Computed values

## ordered GaSe₀.₇₅S₀.₂₅ [C2/m], ultrathin sheet, 3 layers thick
r2SCAN-L results
calculated band-gap energy: 1.76 eV

## Li2CdSiTe4 [I-42m]
HSE06 results
calculated band-gap energy: 2.12 eV

## 1T-HfS₂ [P3̄m1]
MS2 results
calculated band-gap energy: 1.23 eV
experimental value: band gap 1.96 eV (indirect)

## intermetallic La₄CuZn [P4/mmm], (110) slab, 5.2 Å thick layer
HSE12 results
calculated band-gap energy: 0.00 eV

## Ti₄C (titanium carbide) [R3̄m], (101̄1) slab, 10.3 Å thick layer
HSE06 results
calculated band-gap energy: 0.00 eV

## ordered Sn₀.₂₅Ge₀.₇₅S₀.₅Te₀.₅ [Cm]
OFR2 results
calculated band-gap energy: 0.32 eV

## CaZrNb₂O₈ (calcium zirconium niobium oxide) [I4̄m2]
DD-RSH-CAM results
calculated band-gap energy: 6.00 eV

## RaCa₂As₂ (radium calcium arsenide) [P3̄m1]
HISS+SOC results
calculated band-gap energy: 2.26 eV

## IrB₂ (iridium boride) [Pmmn], (100) slab, 4.7 Å thick layer
HSE06 results
calculated band-gap energy: 0.00 eV

## ordered SiSe₀.₇₅S₀.₂₅ [C2]
HISS results
calculated band-gap energy: 0.98 eV

## Zr₃O (zirconium oxide) [P6₃22], (112̄0) slab, 14.0 Å thick layer
HSE06 results
calculated band-gap energy: 0.00 eV

## intermetallic IrPt₂, slab model of the (101̄0) surface, ~12 Å thick ({211} of the parent cubic lattice), outermost Pt replaced by Ni
HSE06 results
calculated band-gap energy: 0.00 eV

## intermetallic PtPd₂Au [R3̄m], (112̄0) slab, 11.1 Å thick layer
HSE06 results
calculated band-gap energy: 0.00 eV

## Ti4Fe3Pd [P4/mmm]
r²SCAN results
remark: doubtful
calculated band-gap energy: 0.00 eV

## ordered Cd₀.₂Hg₀.₈Se₀.₄Te₀.₆ [R3m], (112̄0) slab, 9.0 Å thick layer
HSE12s results
remark: doubtful: the cells may differ in a second way, such as a distortion that only some of them made, so their differences needn't come from the stated change
calculated band-gap energy: 1.45 eV

## intermetallic LuNiIn [P6̄2m]
PBEsol results
calculated band-gap energy: 0.00 eV

## CaCuP₂ (calcium copper phosphide) [Cmcm]
HSE06 results
calculated band-gap energy: 0.00 eV

## Sr2SeI2 [C2/m]
HSE06+D3 results
calculated band-gap energy: 3.91 eV

## ordered Ba₁.₅Sr₀.₅CaTcO₆ [P4̄]
PBEsol results
calculated band-gap energy: 0.00 eV

## TiPtAl5 [P4/mmm]
HSE06 results
calculated band-gap energy: 0.00 eV

## Hf₂Ti₂BiSb (hafnium titanium bismuth antimonide) [I4mm], (100) slab, 5.9 Å thick layer
HISS results
calculated band-gap energy: 0.00 eV

## SrTe₃ (strontium telluride) [P4̄2₁m], (100) slab, 11.6 Å thick layer
HISS results
calculated band-gap energy: 1.60 eV

## HfTaSeTe₃ [Pm]
HSE06 results
calculated band-gap energy: 0.00 eV

## intermetallic Au₂Ag₃Cu₂ [Cmmm]
r2SCAN+SOC results
calculated band-gap energy: 0.00 eV